Q: What does rev-vdW-DF2 give for AlH(CH3O) adsorbed on the Al-terminated Al3Ta(110) surface?
A: The shortest bond from adsorbate Al to surface Ta is 2.69 Å, the shortest bond from adsorbate Al to surface Al is 2.82 Å, the shortest bond from adsorbate O to surface Al is 1.90 Å, the C-H bond length within the adsorbate is 1.10 Å, the Al-O bond length within the adsorbate is 1.86 Å and the C-O bond length within the adsorbate is 1.44 Å.

Task: estimate the r²SCAN+rVV10//rev-vdW-DF2 result for the surface reaction MoO2Br2(ads) → MoOBr2(ads) + O(ads) on the Mo/N-terminated (001) plane of β-Mo2N (remark: this method puts whole depositions too far uphill).
Answer: reaction energy (each species adsorbed separately) 1.44 eV

Q: What does DFT (r2SCAN) give for wurtzite GaN alloyed with Ca and Zr at 12.5% and 12.5% of the cation sites, respectively (stress-free, one quasi-random Ga36Ca6Zr6N48 cell, uniform polarization reversal through the layered hexagonal structure) (remark: not checked against measurements)?
A: The switching barrier is 286.5 meV per formula unit, the energy of the reversed state relative to the start, with the dopants left in place is -2.0 meV per formula unit and the spontaneous polarization (half the charge switched along c) is 117.4 μC/cm².

Q: What does RPBE give for silicon(IV) oxide (SiO2) in P3121, no. 152 (α-quartz structure, in tension along [0001], other stresses relaxed)?
A: The true tensile stress (at 1% tensile strain) is 0.90 GPa, the true tensile stress (at 2.5% tensile strain) is 2.20 GPa, the true tensile stress (at 5% tensile strain) is 4.88 GPa, the true tensile stress (at 6.2% tensile strain) is 6.41 GPa, the true tensile stress (at 7.5% tensile strain) is 8.01 GPa and the true tensile stress (at 10% tensile strain) is 11.4 GPa.